Calculated properties

| formula | space group | functional | result |
|---|---|---|---|
| hexagonal LaCoP | No. 194 | r²SCAN | unscreened free-electron (Drude) plasma energy 2.98 eV; smallest principal value of unscreened ħω_p 1.43 eV; lowest-energy plasmon 14.85 eV; plasmonic FOM (−Re ε/Im ε) at 633 nm 0.17; solar energy absorption of an opaque layer 48 %; light transmittance τ_v of a 10 nm layer 41 % |
| tetragonal ordered VW₀.₅Mo₂.₅ | No. 139 | r²SCAN | unscreened free-electron (Drude) plasma energy 6.93 eV; lowest-energy plasmon 11.03 eV; plasmonic FOM (−Re ε/Im ε) at 633 nm 0.09; solar energy absorption of an opaque layer 34 %; light transmittance τ_v of a 10 nm layer 16 %; width of the photon-energy range with hyperbolic dispersion 0.00 eV |
| monoclinic Cu₅Si | No. 8 | r²SCAN | unscreened free-electron (Drude) plasma energy 6.45 eV; smallest principal value of unscreened ħω_p 6.10 eV; lowest-energy plasmon 15.16 eV; plasmonic FOM (−Re ε/Im ε) at 633 nm 0.90; solar energy absorption of an opaque layer 29 %; light transmittance τ_v of a 10 nm layer 27 % |
| tetragonal Y₅PtTe₄ | No. 139 | r2SCAN+rVV10 | unscreened free-electron (Drude) plasma energy 2.99 eV; smallest principal value of unscreened ħω_p 1.34 eV; lowest-energy plasmon 15.40 eV; solar energy absorption of an opaque layer 58 %; light transmittance τ_v of a 10 nm layer 62 %; width of the photon-energy range with hyperbolic dispersion 0.00 eV |
| hexagonal CaAl₅ | No. 191 | r²SCAN | unscreened free-electron (Drude) plasma energy 6.71 eV; smallest principal value of unscreened ħω_p 6.23 eV; lowest-energy plasmon 13.70 eV; plasmonic FOM (−Re ε/Im ε) at 633 nm 0.61; solar energy absorption of an opaque layer 24 %; light transmittance τ_v of a 10 nm layer 14 % |
| orthorhombic RhPdSn | No. 62 | r²SCAN | unscreened free-electron (Drude) plasma energy 4.15 eV; smallest principal value of unscreened ħω_p 3.73 eV; lowest-energy plasmon 19.03 eV; plasmonic FOM (−Re ε/Im ε) at 633 nm 0.18; solar energy absorption of an opaque layer 41 %; light transmittance τ_v of a 10 nm layer 28 % |
| monoclinic Au₇Ga₃Sn | No. 12 | r²SCAN | unscreened free-electron (Drude) plasma energy 5.58 eV; smallest principal value of unscreened ħω_p 5.01 eV; lowest-energy plasmon 10.60 eV; plasmonic FOM (−Re ε/Im ε) at 633 nm 0.50; solar energy absorption of an opaque layer 29 %; light transmittance τ_v of a 10 nm layer 18 % |
| monoclinic Zr₅MoN₆ | No. 12 | r²SCAN | unscreened free-electron (Drude) plasma energy 5.57 eV; smallest principal value of unscreened ħω_p 4.65 eV; lowest-energy plasmon 3.45 eV; transparency window width above the plasmon energy 0.00 eV; plasmonic FOM (−Re ε/Im ε) at 633 nm 0.97; solar energy absorption of an opaque layer 30 % |